GaN, O replacing N adjacent to F in an interstitial position, charge 0, Cs symmetry, local vibrational mode: the 2nd highest of 5, mostly of atoms other than the defect's O and F by PBEsol at r2SCAN's lattice (remark: may lie within the host's longitudinal optical band) -> harmonic frequency calculated in the 72-atom host supercell with one k-point 742 1/cm
substitutional Nb at a site 4.0 Å below the Rh(110) surface by r2SCAN+rVV10 on rescaled rev-vdW-DF2 geometries (remark: the same calculation in rev-vdW-DF2 missed its lab check on pure metals) -> substitution energy of Nb for Rh relative to bulk Nb and bulk Rh -2.15 eV, ΔE_seg (this site minus the equivalent site at 5.2 Å depth) -0.12 eV
monoclinic HfO2 (P21/c, monoclinic), C replacing O adjacent to Y replacing Hf, charge +2, spin 1/2, on the O site with 3 Hf at a mean 2.08 Å, about C1 symmetry, nucleus: C with 2 O at 1.37 to 1.41 Å, 2 Hf at 2.30 to 2.52 Å and 1 Y at 2.66 Å, part of the defect and with the most spin by HSE -> smallest-magnitude principal value of the ¹³C hyperfine tensor 22.2 MHz, intermediate-magnitude principal value of the ¹³C hyperfine tensor 25.1 MHz, largest-magnitude principal component of the carbon-13 HFC tensor 201 MHz, core-polarization contribution to the ¹³C isotropic hyperfine coupling constant -65.5 MHz
amorphous In-Zn-O with In:Zn = 5:1, In atom (bonded to 6 O; 3.89 Å from the defect) at interstitial H (charge -1; as H on metal; nearest metals In at 1.9 Å, In at 2.0 Å, Zn at 2.7 Å, In at 3.2 Å and In at 3.4 Å) by r²SCAN (remark: such values missed their lab check, which had only other elements; a learned potential made the glass; usually not the lowest form at this charge) -> ¹¹⁵In NQCC (C_Q) 201 MHz, asymmetry parameter of the nuclear quadrupole interaction 0.36
amorphous In-Zn oxide (In:Zn = 1:5), Zn atom (neighbours O at 1.89, 1.90, 1.91 and 2.26 Å; nearest metal Zn at 2.89 Å; 2.17 Å from the defect) at interstitial H (charge +1; as a hydroxyl; nearest metals Zn at 2.2 Å, Zn at 2.4 Å, Zn at 2.4 Å, Zn at 2.7 Å and In at 2.7 Å) by LAK on r2SCAN geometries (remark: such values missed their lab check; a learned potential made the glass; includes a lasting rearrangement of the glass) -> nuclear quadrupole coupling constant C_Q of ⁶⁷Zn 38.3 MHz, asymmetry parameter of the nuclear quadrupole interaction 0.41
Ir(CH2CHCHCH2) on the (100) surface of iridium by optB88-vdW//rev-vdW-DF2 (remark: the same calculation in rev-vdW-DF2 missed its lab check) -> formation energy with Ir(s), CH4(g) and H2(g) as reference states 2.57 eV
ruthenium(0001) carrying a quarter monolayer of oxygen in hcp hollows, (2×2), band of the antisymmetric C-H stretch of CH3 bonded to N (the highest in wavenumber of 3 such; 9 modes per cell) at the reacting site after the step Hf(NMe2)4 → Hf(NMe2)3* + NMe2*, A_cell = 1.0 nm² by r2SCAN+rVV10 (remark: not checked against measurements; the product may have lower forms) -> infrared intensity I⊥ (per cell, field perpendicular to the surface plane) 13 km/mol
monoclinic ZrO2 (P21/c, monoclinic), Al replacing Zr adjacent to Si replacing Zr, charge -1, atom: Al with 6 O at 1.86 to 2.00 Å, part of the defect by PBEsol ΔSCF on r2SCAN geometries (remark: such values missed their lab check, which had only other elements) -> Al 2p XPS chemical shift vs. Al on the Zr site (q = -1) -0.20 eV
Si(100)(2×1)-Cl, one Cl per dimer atom, with F substituted for Cl at 6.8 nm⁻², one impact of a neutral 25 eV Ar atom, normal incidence, impact parameter 1.31 Å to Si (2.5 Å below the top) and 0.63 Å to another Si (3.8 Å below the top), slab at 0 K, depths below the host's highest atom, negative above it by r2SCAN molecular dynamics (remark: one trajectory, not a mean) -> projectile depth d(t = 37.3 fs) -0.11 Å, projectile depth d(t = 43.5 fs) 0.51 Å, projectile depth d(t = 54.5 fs) 1.46 Å, projectile depth d(t = 72.4 fs) 2.38 Å, projectile depth d(t = 223.1 fs) 3.88 Å, projectile depth d(t = 373.1 fs) 2.40 Å
In2O3(111) (bixbyite), fluorinated with 10.1 F atoms per nm², etch step *InF3 + *O + HF(g) + H2O(g) → *InF3-F + *O-H + H2O(g) (HF splitting its H-F bond over InF3 and O, with H2O as the proton's relay), at a site with one In that starts bonded to O at 2.09, O at 2.17, O at 2.29, F at 2.11, F at 2.16 and F at 2.24 Å, 1.78 nm² cell by r2SCAN+rVV10 (remark: the surface has many forms, and lower ones may exist; charges from the smooth valence density) -> AIM atomic charge of the reacting In at the TS geometry 2.10 e, AIM atomic charge of the reacting F at the TS geometry -0.72 e
bare p(2x2) Ge(100) slab with buckled Ge–Ge dimers, band of the N-C stretch of CH2 bonded to C and N (2 modes per cell) at the reacting site after the step Hf(NEtMe)4 → Hf(NEtMe)3* + NEtMe*, A_cell = 1.3 nm² by r2SCAN+rVV10 (remark: the product may have lower forms) -> harmonic wave number of the lowest-energy mode in the band 843 1/cm, ω_harm (highest mode of the band) 849 1/cm
hydroxylated α-cristobalite SiO2(101) (single silanols, 4.9 OH/nm²), those unreacted O-H bonds that were held in place (3 per cell) around the step O-H* + HfBr4 → O-HfBr3* + HBr, A_cell = 1.6 nm² by finite-field PBEsol (remark: not checked against measurements; the product may have lower forms; each bond is taken as a local mode) -> total IR int. of their str. modes (after step, out-of-plane E-field) 31 km/mol
the reaction MoBr4(g) + 12 SiHCl3(g) → MoSi2(s) + 4 SiBrCl3(g) + 6 SiCl4(g) + 6 H2(g) by RPBE//rev-vdW-DF2 (remark: this method missed its lab check, putting depositions too far uphill) -> electronic contribution to the reaction energy -2.02 eV, Gibbs reaction energy at 200 °C, all gases at 1 bar each -2.86 eV, Gibbs reaction energy at 300 °C, all gases at 1 bar each -2.99 eV, Gibbs reaction energy at 400 °C, all gases at 1 bar each -3.12 eV
isolated Cr adatom on Ta(110) by r2SCAN+rVV10 (remark: this method missed its lab check on metal adatoms) -> adatom adsorption energy E_ads (gas-phase atom as zero, negative if bound) -3.295 eV
reactant complex (RC) of the protolysis SiF(OCH3)3(g) + HF(g) → SiF2(OCH3)2(g) + CH3OH(g), S = 0 by ωB97X-D3(BJ) -> S_rel (298 K, 1 bar, separated reactants as zero) -116.1 J/(mol K), Hirshfeld fragment charge (first reactant) 0.12 e
silicon dangling bond with two N neighbors and one O neighbor, near the interface between Si(001) and Si4O5N2, 1.9 Å into the amorphous Si4O5N2 from interface 1, total charge 0, reaction: Si• + HF → Si-F + H by LC-ωPBE (remark: one path at one site in one model; the bonds that change differ from those named; may include a change elsewhere in the stack; not checked against measurements) -> reaction energy from isolated reactants to isolated products -0.87 eV
clean InP(110) slab, F atom (bonded to C; one of 6 alike) of intact adsorbed hexafluoroacetylacetone (enol), 0.68 nm⁻² coverage by r2SCAN ΔSCF on r2SCAN+rVV10 geometries (remark: not checked against measurements) -> core-level F 1s binding-energy shift relative to F bonded to C in gaseous Hhfac, a mean over 6 such atoms -1.87 eV, initial-state part of the F 1s shift (relative to F bonded to C in gaseous Hhfac, a mean over 6 such atoms) -0.54 eV, final-state (screening) part of the F 1s shift (relative to F bonded to C in gaseous Hhfac, a mean over 6 such atoms) -1.33 eV
reaction cyclo[CH(Si)CHCHCHCH]* → (Cp)* + Si* on Si/Ti-terminated Ti5Si3(0001) by RPBE//rev-vdW-DF2 (remark: the program warned about an electronic state) -> forward barrier Ea,fwd, referenced to the adsorbed reactant 0.03 eV
NiCl + GeH3Cl abstraction channel of the gas-phase NiCl2 + GeH3 reaction by CCSD(T)//ωB97X-D3(BJ) (remark: the same calculation in ωB97M-V missed its lab check on transition metals' reaction enthalpies) -> heat of reaction ΔH at 298 K -45.4 kJ/mol
amorphous Ga-Zn-O with Ga:Zn = 5:1, Ga atom (neighbours O at 1.81, 1.90, 1.91, 1.94 and 2.15 Å; nearest metal Ga at 2.94 Å; 3.14 Å from the defect) at an O vacancy holding one H (charge 0; as H on metal; the missing O was bonded to 2 Ga and 1 Zn; nearest metals Ga at 1.6 Å, Zn at 2.1 Å, Ga at 2.8 Å, Ga at 3.1 Å and Ga at 3.2 Å) by LAK on r2SCAN geometries (remark: not checked against measurements; a learned potential made the glass; the isotropic part lacks core polarization; this form is never the stable one in HSE06) -> isotropic hyperfine coupling a_iso of gallium-69 65.9 MHz, smallest-magnitude ⁶⁹Ga A-tensor principal value 64.7 MHz, intermediate-magnitude principal value of the ⁶⁹Ga hyperfine tensor 65.5 MHz, principal ⁶⁹Ga hyperfine coupling constant of largest magnitude 67.5 MHz
TiB2 (P6/mmm, hexagonal), brittle cleavage parallel to the (10-10) crystallographic plane, AlB2 prototype, cleavage through the 0.87 Å interlayer gap, complementary B and Ti terminations by r²SCAN (remark: r2SCAN probably overstates the clean faces' magnetism) -> max. atomic magnetic moment (rigid cleavage, fully separated) 0.36 μB
an extra Ga atom in silicon-rich hydrogenated amorphous silicon nitride (SiN:H) with 13% H, charge +3, Fermi level at mid-gap, mean over cells' lowest sites by DD-PBE0 on r2SCAN geometries (remark: not checked against measurements; the glass is a bond-switching model) -> E_sol (ref. free Ga atom) 2.27 eV
O-vacancy defect in an a-Sn-Zn-O film composition of Sn:Zn = 1:2 (atomic), 4 sites averaged, 2 Sn and 2 Zn around the O site, EF at the conduction band minimum, chemical potential referenced to ½O2 by HSE (remark: a learned potential made the glass; not checked against measurements) -> defect formation energy, q = +2 2.99 eV
fluorinated β-phase Ga2O3(010) with 11.6 F per square nanometre, ligand transfer F* + B(CH3)3 → CH3* + BF(CH3)2, which hands CH3 to a top Ga atom (originally bonded to 3 F and 2 O), A = 1.37 nm² per surface cell by ωB97M-V//r2SCAN+rVV10 (remark: r2SCAN+rVV10 missed its lab check on barriers; the surface is metastable, as it has a lower form) -> intrinsic activation energy (relative to the adsorbed reactant) 0.37 eV, ETS relative to the separated reactants -0.19 eV, ETS − E_products(ads) 1.53 eV, overall barrier including desorption (largest rise from any state to a later one) 1.16 eV
a single Ti adatom on bare β-Mo2N(001) by r2SCAN+rVV10 (remark: this method missed its lab check on barriers; the slab's magnetism may be an artefact) -> lowest hopping diffusion barrier 0.663 eV
sapphire (Al2O3), Mg replacing Al adjacent to N replacing O, charge 0, spin 1, about C1 symmetry, nucleus: N with 3 Al at 1.91 to 2.25 Å and 1 Mg at 2.30 Å, part of the defect and with the most spin by HSE -> nitrogen-14 hyperfine interaction tensor eigenvalue closest to zero -26.1 MHz, principal component of A(¹⁴N) with the second-largest magnitude 31.6 MHz, largest-magnitude principal component of the nitrogen-14 hyperfine interaction 37.5 MHz, part of the ¹⁴N hyperfine constant a_iso due to core-electron spin polarization -39.8 MHz
amorphous phase of In-Ga-Zn-O with 2:1:1 cation stoichiometry, O atom (neighbours Ga at 1.80 Å (which has 4 O), In at 2.09 Å (6 O), In at 2.19 Å (5 O)), no defects, quench #7, broadening = 1 eV, energy calibrated to expt. ZnO peak by r2SCAN with half a core hole (remark: such values missed their lab check; a learned potential made the glass) -> oxygen K-edge XAS onset (0.25 Mb cross-section threshold) 532.07 eV, E_centroid (O K-edge XAS, 528–548 eV) 538.82 eV, X-ray absorption peak energy Ep (O K edge, 1st of 3 peaks) 534.3 eV, energy of the 2nd of 3 maxima in the oxygen K-edge X-ray absorption spectrum 536.8 eV, O K-edge absorption peak energy (3rd of 3 peaks) 540.2 eV
BaZrO3 in the perovskite structure with 1 vacant Ba site and 1 vacant O site for every 8 formula units, energetically lowest arrangement found, zero-stress geometry, Amm2, pseudocubic a ≤ b ≤ c, monodomain at 0 K, strain-clamped by r2SCAN+rVV10 with PBEsol's Born charges and ε∞ (remark: this method missed its lab check) -> average static dielectric constant 34.8, total (electronic + ionic) dielectric constant along a 34.1, static relative permittivity along the b axis 34.1, static dielectric tensor component εcc 36.2
the reaction Hf(NH3)Br4* → HfBr4* + NH3* on Hf/N-terminated HfN(100) by rev-vdW-DF2 (remark: this method missed its lab check; a stray imaginary mode, so a lower structure may lie near; no saddle was found on the path) -> E_max(proposed path) − E(adsorbed reactant) 1.03 eV
the aqueous cleavage of the Ti-O bond of TiF3-OTi(OH)3 (a cluster model of TiO2) by HCl, 3 further explicit waters, etchant at 1 mol/L, its parts already together, a path on which the metal first binds the new group by PBE0-D3(BJ)/SMD//B3LYP-D4 (remark: this method missed its lab check; includes the metal's uptake of water; the metal may hold too few waters; forms with a further bridge, which can be much lower, were left out) -> G_rel of the reactant complex (RC) at 25 °C, with the infinitely separated reactants set to zero -35.5 kJ/mol, activation free energy from the separated reactants to the first transition state (Ti–Cl bond formation) at 25 °C -9.2 kJ/mol, Gibbs free energy of the first intermediate (bond intact, new non-water ligand on the metal) relative to the separated reactants at 25 °C -37.5 kJ/mol, G(TS2) − G(separated reactants) for H transfer at 25 °C -2.0 kJ/mol, ΔG(separated reactants → Ti-O cleavage TS3) at 25 °C 20.5 kJ/mol
CdF2 (111) surface, reaction Cd(HCOO)* + F* → Cd vacancy + CdF(HCOO)(g) at a top Cd atom (originally bonded to 7 F), A = 1.50 nm² per surface cell by r2SCAN+rVV10 (remark: not checked against measurements; a state may be metastable) -> energy required for desorption of the etch product 4.69 eV
the gas-phase ligand exchange Rh(acac)(cod) + SiCl4 → Rh(cod)Cl + SiCl3OC(CH3)(CHC(CH3)(O)), acac: acetylacetonate, cod: 1,5-cyclooctadiene by PBE0-D3(BJ)//ωB97X-D3(BJ) (remark: not checked against measurements) -> heat of reaction ΔH at 298 K 66.4 kJ/mol